Calculations on TiCO3 (space group P-3) with r²SCAN+U+rVV10 yield a ρ$_{calc}$ of 3.06 g/cm3, an energy above the lowest-energy combination of other phases of 73 meV per atom and a DOS(E$_{F}$) of 0.03 per eV per atom.

With r²SCAN+U, we obtain for monoclinic MnLi$_{10}$O$_{6}$ (space group Pc) a ρ$_{calc}$ of 2.45 g/cm3 and an energy above the lowest-energy combination of other phases of 44 meV per atom.

Calculations on Heusler FeCo$_{2}$Ge with r²SCAN yield a ρ$_{calc}$ of 8.82 g/cm3, an energy above the lowest-energy combination of other phases of -23 meV per atom, an energy of cohesion of 4.70 eV per atom and a DOS(E$_{F}$) of 0.15 per eV per atom.

Calculations on Hf2B2Bi (space group P-6m2) with r²SCAN yield a ρ$_{calc}$ of 12.86 g/cm3, an energy above the lowest-energy combination of other phases of 164 meV per atom, an energy of cohesion of 6.06 eV per atom and a DOS(E$_{F}$) of 0.35 per eV per atom.

Calculations on CoB (space group Pnma) with r²SCAN yield a ρ$_{calc}$ of 7.67 g/cm3, an energy above the lowest-energy combination of other phases of -128 meV per atom, an energy of cohesion of 5.75 eV per atom and a DOS(E$_{F}$) of 0.11 per eV per atom. In the lab, it shows a density of 7.25 g/cm³ (single crystal, 291 K, specific gravity).

Calculations on monoclinic MoTeSe (space group Cm) with r²SCAN+rVV10 yield a ρ$_{calc}$ of 7.19 g/cm3, an energy above the lowest-energy combination of other phases of 12 meV per atom and an energy of cohesion of 4.25 eV per atom.

With r²SCAN+rVV10, we obtain for NbNi3Se5 (space group Pmn21) a ρ$_{calc}$ of 6.98 g/cm3, an energy above the lowest-energy combination of other phases of 49 meV per atom, an energy of cohesion of 4.43 eV per atom and a DOS(E$_{F}$) of 0.41 per eV per atom.

Calculations on hexagonal RuMg (space group P6$_{3}$/mmc) with r²SCAN yield a ρ$_{calc}$ of 6.05 g/cm3, an energy above the lowest-energy combination of other phases of 289 meV per atom, an energy of cohesion of 3.83 eV per atom and a DOS(E$_{F}$) of 0.65 per eV per atom.

Calculations on orthorhombic CoWNb (space group Imma) with r²SCAN yield a ρ$_{calc}$ of 12.25 g/cm3, an energy above the lowest-energy combination of other phases of 144 meV per atom, an energy of cohesion of 6.32 eV per atom and a DOS(E$_{F}$) of 0.89 per eV per atom.

Calculations on CoSnWO6 (space group Pbcn) with r²SCAN+U+rVV10 yield a ρ$_{calc}$ of 7.55 g/cm3 and an energy above the lowest-energy combination of other phases of 82 meV per atom.

With r²SCAN, we obtain for rhombohedral ZrScMgN$_{3}$ (space group R3m) a ρ$_{calc}$ of 4.57 g/cm3, an energy above the lowest-energy combination of other phases of 69 meV per atom and an energy of cohesion of 6.03 eV per atom.

Calculations on trigonal PtAg$_{3}$SbTe$_{4}$ (space group P-3m1) with r²SCAN+rVV10 yield a ρ$_{calc}$ of 8.40 g/cm3, an energy above the lowest-energy combination of other phases of 99 meV per atom, an energy of cohesion of 3.27 eV per atom and a DOS(E$_{F}$) of 0.27 per eV per atom.

With r²SCAN, we obtain for tetragonal ZnLaO$_{2}$ (space group P4mm) a ρ$_{calc}$ of 6.62 g/cm3, an energy above the lowest-energy combination of other phases of 87 meV per atom, an energy of cohesion of 5.39 eV per atom and a DOS(E$_{F}$) of 0.05 per eV per atom.

With r²SCAN, we obtain for orthorhombic AgCrGe$_{2}$ (space group Pmm2) a ρ$_{calc}$ of 6.58 g/cm3, an energy above the lowest-energy combination of other phases of 56 meV per atom, an energy of cohesion of 3.48 eV per atom and a DOS(E$_{F}$) of 0.14 per eV per atom.

Calculations on Cu6Ni2Al3GeS12 (space group I-4) with r²SCAN yield a ρ$_{calc}$ of 3.97 g/cm3, an energy above the lowest-energy combination of other phases of 21 meV per atom, an energy of cohesion of 4.14 eV per atom and a DOS(E$_{F}$) of 0.12 per eV per atom.

Calculations on trigonal Sc$_{2}$FeMnO$_{6}$ (space group P31m) with r²SCAN yield a ρ$_{calc}$ of 4.49 g/cm3, an energy above the lowest-energy combination of other phases of 12 meV per atom and an energy of cohesion of 6.17 eV per atom.

With r²SCAN+U, we obtain for tetragonal MoTaO$_{4}$ (space group I4$_{1}$md) a ρ$_{calc}$ of 7.85 g/cm3 and an energy above the lowest-energy combination of other phases of 11 meV per atom.

Calculations on rhombohedral MgCsH$_{3}$ (space group R-3m) with r²SCAN yield a ρ$_{calc}$ of 3.20 g/cm3 and an energy of cohesion of 2.21 eV per atom.

Calculations on BaGe2O4 (space group P-1) with r²SCAN yield a ρ$_{calc}$ of 4.42 g/cm3, an energy above the lowest-energy combination of other phases of 54 meV per atom and an energy of cohesion of 5.16 eV per atom.

With r²SCAN, we obtain for MoGaSi (space group Fdd2) a ρ$_{calc}$ of 7.52 g/cm3, an energy of cohesion of 4.64 eV per atom and a DOS(E$_{F}$) of 0.511 per eV per atom.

With r²SCAN, we obtain for monoclinic Fe$_{2}$Ho$_{2}$Si$_{2}$C (space group C2/m) a ρ$_{calc}$ of 7.87 g/cm3, an energy above the lowest-energy combination of other phases of -44 meV per atom and a DOS(E$_{F}$) of 0.33 per eV per atom.

With r²SCAN+rVV10, we obtain for triclinic WTiO$_{5}$ (space group P-1) a ρ$_{calc}$ of 5.74 g/cm3, an energy above the lowest-energy combination of other phases of 51 meV per atom and an energy of cohesion of 6.67 eV per atom.

With HSE, we obtain for rhombohedral Ba$_{2}$V$_{3}$PF$_{24}$ (space group R3m) a ρ$_{calc}$ of 3.21 g/cm3 and an energy above the lowest-energy combination of other phases of -7 meV per atom.

With r²SCAN+U, we obtain for monoclinic Fe$_{2}$FrCl$_{7}$ (space group C2/m) a ρ$_{calc}$ of 3.49 g/cm3 and an energy above the lowest-energy combination of other phases of 23 meV per atom.